DFT results

HSE06 on r²SCAN geometries gives the recoil ejection of Cl from the surface of H/Si(111) (initially one H atop each surface Si) with 2.6 × 10¹⁴ cm⁻² of the H replaced by Cl (topmost Cl, bonded to 1 surface Si atom, initial velocity along the outward normal, 1.15 nm² supercell, T = 0 K) (remark: the same calculation in r2SCAN missed its lab check on differences between elements' cohesive energies) an energy to remove a neutral Cl atom to infinity without relaxation of 4.15 eV. r²SCAN+rVV10 on r²SCAN geometries predicts that the recoil ejection of Cl from the surface of α-cristobalite SiO$_2$(101) with 4.9 × 10¹⁴ Cl atoms/cm² (topmost Cl, bonded to 1 surface Si atom, initial velocity along the outward normal, 1.63 nm² supercell, T = 0 K) (remark: not checked against measurements) has an energy to remove a neutral Cl atom to infinity without relaxation of 5.12 eV. RPBE on r²SCAN geometries predicts that the recoil ejection of Cl from the surface of Si0.5Ge0.5(100)-(2×1), with one H on each dimer atom, then modified (H replaced by Cl: 6.5 per nm²) (topmost Cl, bonded to 1 surface Ge atom, initial velocity along the outward normal, 1.22 nm² supercell, T = 0 K) (remark: not checked against measurements) has an energy to remove a neutral Cl atom to infinity without relaxation of 3.27 eV.